{"formula": "(102)-oriented Ag2MgSiSe4 surface", "sg": "No. 121", "xc": "r²SCAN+rVV10", "ionisation potential from a semi-local functional [eV]": 5.73, "semilocal electron affinity χ = E_vac − EC [eV]": 4.50}
{"formula": "(010)-oriented Mg3SeS2 surface", "sg": "No. 9", "xc": "r²SCAN", "ionisation potential from a semi-local functional [eV]": 6.75, "semilocal electron affinity χ = E_vac − EC [eV]": 3.01}